CuCd2InSe4 [Cm], neutral Se vacancy by r2SCAN+rVV10 → M_tot(with vacancy) − M_tot(pristine) 0.00 μ_B
Rh6Ru25Ti17Ge16 [No. 217], neutral Ti vacancy by r²SCAN → M_tot(with vacancy) − M_tot(pristine) 2.61 μ_B
Mg4Nb2O9 [P-3c1], neutral Nb vacancy by r²SCAN → M_tot(with vacancy) − M_tot(pristine) 1 μ_B
Ni17Ti6Ge7 [No. 107], neutral Ni vacancy by r²SCAN → M_tot(with vacancy) − M_tot(pristine) 0.00 μ_B
CuNi3 [No. 139], neutral Ni vacancy by r²SCAN → M_tot(with vacancy) − M_tot(pristine) -0.46 μ_B
Zn24S23 [No. 8], neutral Zn vacancy by r²SCAN → M_tot(with vacancy) − M_tot(pristine) 0.00 μ_B
AlNiCu2S4 [No. 82], neutral Cu vacancy by r²SCAN → M_tot(with vacancy) − M_tot(pristine) 0.04 μ_B
BaGaBO3F2 [No. 176], neutral Ga vacancy by r²SCAN → M_tot(with vacancy) − M_tot(pristine) 3 μ_B
BiGdO3 [No. 148], neutral O vacancy by r²SCAN → M_tot(with vacancy) − M_tot(pristine) 0.00 μ_B
Y5SiS4 [No. 87], neutral S vacancy by r²SCAN → M_tot(with vacancy) − M_tot(pristine) 0.00 μ_B
WTi6Sc2N9 [No. 1], neutral N vacancy by r²SCAN → M_tot(with vacancy) − M_tot(pristine) 0.00 μ_B
In3AgTe2Se3 [No. 1], neutral Ag vacancy by r2SCAN+rVV10 → M_tot(with vacancy) − M_tot(pristine) 0.74 μ_B
Ti8Ru13Ge7 [Cm], neutral Ti vacancy by r²SCAN → M_tot(with vacancy) − M_tot(pristine) 3 μ_B
In2Ba3O6 [No. 139], neutral O vacancy by r²SCAN → M_tot(with vacancy) − M_tot(pristine) 0.00 μ_B
Co3Bi3O11 [No. 201], neutral O vacancy by r²SCAN → M_tot(with vacancy) − M_tot(pristine) -1.94 μ_B
Zr3MgLi4N6 [No. 156], neutral N vacancy by r²SCAN → M_tot(with vacancy) − M_tot(pristine) 0.00 μ_B